First-principles data

Formula & Space group & Theory & Remark & Magnetic moment [μB per atom] \\
\hline
ordered LiCd$_{0.5}$Zn$_{0.5}$Ga$_{3}$As$_{4}$ & Pmm2 & r²SCAN+rVV10 & - & 0.00 \\
NbSiB & Cmcm & DFT-r2SCAN & - & 0.00 \\
BaCdOS & P6$_{3}$mc & DFT-r2SCAN & - & 0.00 \\
La$_{2}$P$_{3}$N$_{7}$ & P-42$_{1}$m & DFT-r2SCAN & - & 0.00 \\
Rb$_{5}$AlO$_{4}$ & Pca2$_{1}$ & DFT-r2SCAN & - & 0.00 \\
Mo$_{3}$Tc$_{2}$Si$_{3}$ & Fmmm & DFT-r2SCAN & - & 0.00 \\
SrWO$_{4}$ & P2$_{1}$/c & r²SCAN+U & - & 0.00 \\
Ga5P3Se3 & Pc & r²SCAN+rVV10 & - & 0.00 \\
Ag5Mn4Ga5CrTe15 & Cm & DFT-r2SCAN & the magnetic order is undecided & 0.13 \\
GaSnAsO6 & P312 & DFT-r2SCAN & - & 0.00 \\
NaZnAs & P4/nmm & DFT-HSE06 & - & 0.00 \\
HfNbONS$_{2}$ & P2$_{1}$ & DFT-r2SCAN & - & 0.00 \\
Re$_{4}$Co$_{3}$Ru & P-6m2 & DFT-r2SCAN & - & 0.00 \\
LiTaO$_{2}$ & P6$_{3}$/mmc & DFT-HSE06 & - & 0.00 \\
SrNiAl4Si2 & R-3m & DFT-r2SCAN & - & 0.00 \\
CoNi4 & I4/m & DFT-r2SCAN & - & 0.95 \\
FeSi2O5 & Cccm & r²SCAN+U & - & 0.00 \\
Zr5Sn3S & P63/mcm & DFT-r2SCAN & - & 0.00 \\
TaVIr$_{6}$ & Fm-3m & DFT-r2SCAN & - & 0.00 \\
Cr(SO4)F & C2/c & DFT-HSE06 & - & 0.00 \\
RbLaIn$_{4}$I$_{8}$ & I-4 & r²SCAN+rVV10 & - & 0.00 \\
NbS$_{2}$ & P6$_{3}$/mmc & r²SCAN+rVV10 & - & 0.00 \\
MgInAlS4 & P2/m & r²SCAN+rVV10 & - & 0.00 \\
Cs$_{2}$SeO$_{3}$ & P-3m1 & DFT-r2SCAN & - & 0.00 \\
Mo4TcSi3 & I4/mcm & DFT-r2SCAN & - & 0.00 \\
double perovskite Ca$_{2}$FeOsO$_{6}$ & P2$_{1}$/c & r²SCAN+U & - & 0.20 \\
Y$_{2}$Fe$_{3}$Co & R-3m & DFT-r2SCAN & - & 1.14 \\
MoSb$_{2}$ & C2/m & r²SCAN+rVV10 & - & 0.00 \\
Li2ZnGeS4 & I-4 & DFT-r2SCAN & - & 0.00 \\
KCoO$_{2}$ & Pbca & r²SCAN+U+rVV10 & - & 0.00 \\
Fe$_{2}$NiPd & P4/mmm & DFT-r2SCAN & - & 1.75 \\
Ba2H3I & P-3m1 & DFT-r2SCAN & - & 0.00 \\